Formula & Case & Theory & Remark & Result \\
\hline
monoclinic Ga2O3 & Fe–Al defect pair (FeGa–AlGa), charge +1, spin 2, on the Ga site with 6 O at a mean 2.00 Å and the Ga site with 6 O at a mean 2.00 Å, about C1 symmetry, nucleus: Ga with 4 O at 1.82 to 1.90 Å, 3.29 Å from the atom with the most spin & HSE06 & the ground state is unsure & ⁶⁹Ga quadrupolar coupling constant CQ 21.0 MHz; nuclear quadrupole coupling asymmetry η 0.26; atomic spin population (Voronoi partitioning) 0.005 electrons; s contribution to the site's PAW-sphere spin magnetisation 0.002 electrons; l = 1 component of the spin population in the atom's PAW sphere 0.003 electrons; d contribution to the site's PAW-sphere spin magnetisation 0.001 electrons \\
GaN & P–Mg defect pair (PN–MgGa), charge 0, spin 1/2, about C3v symmetry, nucleus: Ga with 4 N at 1.91 to 1.96 Å, 3.74 Å from the atom with the most spin, mean of 6 alike & DD-PBE0 on HSE06 geometries & - & ⁶⁹Ga quadrupolar coupling constant CQ -11.0 MHz; atomic spin population (Voronoi partitioning) -0.001 electrons \\